Computed values

half-Heusler HfNiSi, under biaxial strain of +1.5% in the (001) plane by SevenNet-0 (machine-learned potential) -> energy relative to the unstrained cell 5.072 meV/atom, mean in-plane stress, positive in tension 3.291 GPa
CuInSn2P4 (I-4), +2.4% shear deformation between [100] and [001] by PBEsol -> energy relative to the unstrained cell 2.072 meV/atom, shear stress 1.200 GPa
Sn2GeSiO8 (Pm), +3% biaxial strain parallel to (001), zero out-of-plane strain by SevenNet-l3i5 (machine-learned potential) -> energy relative to the unstrained cell 26.94 meV/atom, mean in-plane stress, positive in tension 12.66 GPa
WMoS4, sheet, +3% uniaxial strain in its plane, at right angles to a shortest lattice vector by GFN1-xTB (tight binding) -> energy relative to the unstrained cell 7.458 meV/atom, uniaxial stress, positive in tension 2.549 N/m
CaMgHfGe2 (Cmmm), +2% biaxial strain in the (001) plane, other dimensions held by MACE-MPA-0 (machine-learned potential) -> energy relative to the unstrained cell 8.310 meV/atom, mean in-plane stress, positive in tension 3.017 GPa
GeBiSbTe4, free-standing 2D crystal, in-plane ε_xx = ε_yy = -0.5% by PBEsol -> energy relative to the unstrained cell 0.450 meV/atom, mean in-plane stress, positive in tension -0.580 N/m
WTiO4 (Cmmm), uniaxially strained by -1% along [001] by MACE-MPA-0 (machine-learned potential) (remark: doubtful: it relaxed to a cell whose proportions differ from the given one's by over 8%) -> energy relative to the unstrained cell 0.758 meV/atom, uniaxial stress, positive in tension -2.088 GPa
A15 Ta3Au (Pm-3n), -3% biaxial strain in the (110) plane by EAM (force field) -> energy relative to the unstrained cell 22.73 meV/atom, mean in-plane stress, positive in tension -6.454 GPa
Pb3SnTi2O9 (Cm), uniaxially strained by +1% along [010] by r²SCAN+SOC -> energy relative to the unstrained cell 0.745 meV/atom, uniaxial stress, positive in tension 1.904 GPa
beta-tridymite SiO2, +4.5% shear deformation between [1-100] and [11-20] by non-SCC DFTB (tight binding) -> energy relative to the unstrained cell 5.380 meV/atom, shear stress 2.366 GPa
SnGe7 (Amm2), -2% uniaxial strain along [100] by PET-OMAD-S (machine-learned potential) -> energy relative to the unstrained cell 2.727 meV/atom, uniaxial stress, positive in tension -1.829 GPa
WMoO6 (Pmm2), +1.2% biaxial strain in the (001) plane by PBE (remark: doubtful) -> energy relative to the unstrained cell 5.077 meV/atom
CuIn3As2Se2 (P-4m2), -1.5% uniaxial strain along [110] by PBEsol -> energy relative to the unstrained cell 0.695 meV/atom
Fe2Co3PtNi2 (Pmmm), -3% biaxial strain parallel to (001), zero out-of-plane strain by CHGNet 0.3.0 (machine-learned potential) -> energy relative to the unstrained cell 17.44 meV/atom, mean in-plane stress, positive in tension -9.144 GPa
Mo2SSe3, free-standing 2D crystal, in-plane ε_xx = ε_yy = -1.6% by GFN1-xTB (tight binding) -> energy relative to the unstrained cell 5.120 meV/atom, mean in-plane stress, positive in tension -1.641 N/m
TiMoP (Pmn21), under biaxial strain of +2.4% in the (001) plane by PBEsol (remark: doubtful) -> energy relative to the unstrained cell 18.57 meV/atom
WMoRu6 (P-6m2), -3% biaxial strain in the (11-20) plane by MACE-MPA-0 (machine-learned potential) -> energy relative to the unstrained cell 55.20 meV/atom, mean in-plane stress, positive in tension -20.60 GPa
TiHfCN (Pm), uniaxially strained by -0.8% along [001] by MACE-MPA-0 (machine-learned potential) -> energy relative to the unstrained cell 1.022 meV/atom, uniaxial stress, positive in tension -3.732 GPa
BiSb3Se4Te2, free-standing 2D crystal, in-plane ε_xx = ε_yy = -1.6% by PET-MAD-S 1.6 (machine-learned potential) -> energy relative to the unstrained cell 3.607 meV/atom, mean in-plane stress, positive in tension -1.246 N/m
Sn4S2SeTe (C2/m), +1% biaxial strain parallel to (100), zero out-of-plane strain by optB88-vdW -> energy relative to the unstrained cell 1.834 meV/atom, mean in-plane stress, positive in tension 1.085 GPa
Y2ScInN4 (C2/m), under biaxial strain of -1% in the (100) plane by PBE -> energy relative to the unstrained cell 3.334 meV/atom, mean in-plane stress, positive in tension -3.886 GPa
WMo3N4 (P-3m1), uniaxially strained by +1% along [1-100] by PET-MAD-S 1.6 (machine-learned potential) -> energy relative to the unstrained cell 0.958 meV/atom, uniaxial stress, positive in tension 3.148 GPa
Zn7S4Se3 (R3m), under biaxial strain of -2.4% in the (0001) plane by Stillinger-Weber (force field) -> energy relative to the unstrained cell 10.95 meV/atom, mean in-plane stress, positive in tension -3.725 GPa
NaFeAs (P4/nmm), under biaxial strain of -2% in the (001) plane by PET-OMat-S (machine-learned potential) -> energy relative to the unstrained cell 3.407 meV/atom, mean in-plane stress, positive in tension -1.419 GPa